DFT results

Sn4Se5S3 [Cm], +4.5% [001] uniaxial strain | PBE+D3(BJ) (remark: doubtful) | electron effective mass: 0.44 m₀
LiFeS2O8 [C2/m] | PBE+U (remark: doubtful) | electron effective mass: 3.71 m₀
SrCaSn2O6 (strontium calcium tin oxide) [P4/mmm] | PBEsol | electron effective mass: 0.19 m₀
WMoSeTe2S [P3m1], +1.5% biaxial strain in the (0001) plane, other dimensions held | PBEsol | electron effective mass: 0.83 m₀
Ga4PAs2Sb [Pmm2] | PBEsol (remark: doubtful: the gap is so narrow that the bands may be inverted) | electron effective mass: 0.03 m₀
Ga6P5As [C222] | LDA (remark: doubtful) | electron effective mass: 0.39 m₀
Na3AsSe4 [P-421c] | PBEsol | electron effective mass: 0.44 m₀
Li8S3O [Pm-3m], +2.25% biaxial (001) strain at constant perpendicular cell length | PBEsol+D3(BJ) | electron effective mass: 0.51 m₀
In4P3As [Cm], +1% equibiaxial strain in (001) | rSCAN | electron effective mass: 0.06 m₀
HfZr2GeO8 [P-4m2], P = 10 GPa | GLLB-SC | electron effective mass: 0.45 m₀
Ba2BiNbO6 (barium bismuth niobium oxide) [I4/m] | PBEsol | electron effective mass: 0.56 m₀
Ga2Al5P2As5 [R3m], -1.5% [1-100] uniaxial strain | PBE | electron effective mass: 0.39 m₀
ScSb3Se4Te2 [R3m] | LDA | electron effective mass: 0.33 m₀
CuGaCl4 (copper gallium chloride) [P2/m] | r²SCAN (remark: doubtful) | electron effective mass: 0.69 m₀
Hf2ZrTiO8 (hafnium zirconium titanium oxide) [I-4], +1.2% equibiaxial strain in (100) | PBEsol (remark: doubtful) | electron effective mass: 2.55 m₀
ScInN2 [C2/m], -1.5% biaxial strain in the (001) plane | r²SCAN | electron effective mass: 0.46 m₀